DFT results

Task: estimate the GGA-PBE result for the Ge5Si2C3 (11-20) surface (space group R3m) (6.9 Å film).
Answer: mean distance to the nearest neighbour 2.022 Å, distance between the film's outermost nuclei 6.940 Å and shortest distance between two atoms 1.827 Å

In the lab, SiO2 (amorphous) shows an ionisation energy of 9.4 eV.
Task: estimate the HSE06@PBE result for the (110) surface of stishovite (SiO2) (space group P42/mnm) (11.8 Å film).
Answer: ionization potential 9.34 eV

Task: estimate the GGA-PBE result for the Cd(Fe) (q = 0) defect in CdFeO2 (space group R-3m) (28-atom cell).
Answer: mean outward shift of the defect site's first shell of neighbours 0.179 Å and largest shift of a host atom 0.338 Å

Task: estimate the DFT-LDA result for the Sb(Ge) defect in Si3CGe2 (space group I-4m2) (10% Sb).
Answer: density of states within about 0.4 eV of the Fermi level 0.167 states/eV per atom

Q: What does HSE06@PBE give for a (010)-oriented surface of sinoite (disilicon dinitride oxide) (8.3 Å film)?
A: The calculated band gap is 4.50 eV.

Task: estimate the GGA-PBEsol result for the Nb2CN (100) surface (space group Imm2) (9.0 Å film) (remark: doubtful: it includes the strain energy of another functional's geometry).
Answer: surface energy 3.08 J/m²

Q: What does MACE-MPA-0+D3(BJ) (machine-learned potential) give for the SnGe2N4 (010) surface (space group P2_1/m) (4.8 Å film)?
A: The surface energy is 1.75 J/m².

Q: What does HSE give for HfSnS4 (space group P2/m)?
A: The calculated band gap is 0.68 eV.

Task: estimate the DFT-LDA result for the ordered Ge0.5Si0.5O2 (100) surface (space group Pmn2_1) (8.4 Å film).
Answer: electron affinity 6.23 eV

Q: What does PET-OMAD-S (machine-learned potential) give for Hg3SI (space group Pm-3m)?
A: The volume is 29.0 Å³ per atom.

As measured, Mn3AlC (Pm-3m) has an ordered moment of 1.25 μB (perovskite type, for Mn).
Q: What does r²SCAN give for Mn3AlC (space group Pm-3m)?
A: The density of states within about 0.4 eV of the Fermi level is 0.727 states/eV per atom, the spin polarisation near the Fermi level is -37.04 % and the largest spin moment on one atom is 2.259 μB.

Task: estimate the GGA-PBE result for ordered YSc3Al0.5Ga0.5N5 (space group P1).
Answer: hole mass (harmonic mean over directions) 0.478 m_e

Task: estimate the GGA-PBE result for Ta2Si3C5 (space group P3m1).
Answer: lattice constant a 3.197 Å and lattice constant c 13.55 Å

Q: What does DFT-LDA give for TiVWMoS8 (space group Pmm2) (remark: doubtful: the average over energy may be far from the value at the Fermi level itself, and can even change the other way)?
A: The density of states within about 0.4 eV of the Fermi level is 0.499 states/eV per atom.

Q: What does GGA-PBE give for a 2D sheet of 1T-hafnium disulphide (space group P-3m1) (2 layers)?
A: The ionization potential is 6.55 eV.

Q: What does MACE-MPA-0 (machine-learned potential) give for ScTiFe2O6 (space group R3) (remark: not the ground state)?
A: The bulk modulus is 159 GPa.

Task: estimate the GGA-PBE result for BaTaS3 (space group P6_3/mmc).
Answer: calculated band gap 0.00 eV

Q: What does RPBE give for the (001) surface of rock-salt ZrC (space group Fm-3m) (11.8 Å film)?
A: The density of states within about 0.2 eV of the Fermi level is 0.164 states/eV per atom.

Q: What does r2SCAN+D3(BJ) give for P substituting for Se (next to 3 Ga) in InGa3Te2Se2 (space group P3m1) (1 in 8)?
A: The lattice constant a is 3.990 Å, the lattice constant c is 16.36 Å, the mean distance from the doped site to its 3 nearest neighbours is 2.374 Å and the change in volume per atom is -1.635 %.

Q: What does PET-OMAD-S (machine-learned potential) give for the Te(P) defect in Sc2PBr3 (space group P4/mmm) (1 in 4)?
A: The substitution energy is -0.97 eV.

Q: What does GGA-PBEsol give for the PdNiAgIn2 (11-20) surface (space group P3m1) (4.4 Å film)?
A: The surface energy is 1.10 J/m².

Q: What does SevenNet-l3i5 (machine-learned potential) give for the orthorhombic platinum silicide (010) surface (space group Pnma) (5.4 Å film)?
A: The surface energy is 1.35 J/m².

Task: estimate the DFT-LDA result for the (001) surface of Cu3Al2 (space group C2/m) (5.2 Å film) (remark: doubtful: it includes the strain energy of another functional's geometry).
Answer: surface energy 1.72 J/m²

Task: estimate the GGA-PBE result for the YSc2AlN4 (11-20) surface (space group R3m) (6.4 Å film).
Answer: mean distance to the nearest neighbour 2.017 Å, distance between the film's outermost nuclei 5.323 Å and shortest distance between two atoms 1.844 Å